Computed values

| Compound | System | Theory | Remark | Initial-state O 1s binding-energy shift (relative to its element's mean in the defect-free film) [eV] | Initial-state O 1s binding-energy shift (relative to the same atom without the defect) [eV] |
|---|---|---|---|---|---|
| low-density a-InGaZnO4 model with ρ = 5.24 g·cm⁻³ | O atom (bonded to 2 In and 1 Ga; 2.94 Å from the defect) at interstitial H (charge -1; as a hydroxyl; nearest metals Zn at 2.7 Å, In at 2.7 Å, Ga at 3.0 Å, Ga at 3.1 Å and In at 3.2 Å) | r2SCAN | not checked against measurements; a learned potential made the glass; metals trap two of the electrons, and in HSE06 such forms are almost never as stable as charge +1; includes a lasting rearrangement of the glass; without the cell's charged background, about 0.2 eV higher per unit of positive charge; with the core hole its sign may differ | -0.34 | -0.16 |
| amorphous In-Ga-Zn oxide (In:Ga:Zn = 1:2:1) | O atom (bonded to 3 Ga; to 1 In and 2 Ga without the defect; 3.93 Å from the defect) at an O vacancy (charge 0; the missing O was bonded to 3 In and 1 Ga; nearest metals In at 1.3 Å, Ga at 2.0 Å, In at 2.4 Å, In at 2.5 Å and Zn at 3.1 Å) | r2SCAN | not checked against measurements; a learned potential made the glass; with the core hole its sign may differ | 0.02 | -0.17 |